Simulation summary

According to DFT (PBEsol), MgCu2-type Ni2Sc has a calculated band gap of 0.00 eV. According to HSE06 hybrid DFT, AlGaSb2 (space group P-4m2, No. 115) (at p = 6 GPa) has a calculated band gap of 1.19 eV. According to DFT (PBE), antifluorite Li2Se (space group Fm-3m, No. 225) (-2% uniaxial deformation along [111]) has a calculated band gap of 2.91 eV. At the vdW-DF2 level, AgAl3 (space group P-6m2) shows a calculated band gap of 0.00 eV. Experimentally, CaO (Fm-3m) has a band gap of 6.9 eV (rocksalt). According to TPSS, B1 CaO has a calculated band gap of 3.76 eV. According to GW (G0W0 from PBE), AlBN2 (space group P-4m2, No. 115) (under biaxial strain of +3% in the (001) plane) has a calculated band gap of 4.31 eV. Measurements on OZn (P63mc) find a band gap of 3.37 eV (300 K). According to DFT (PBE), zincite (OZn) has a calculated band gap of 0.82 eV. According to HSE06 hybrid DFT, antifluorite Na2S (at p = 1.5 GPa) has a calculated band gap of 3.71 eV.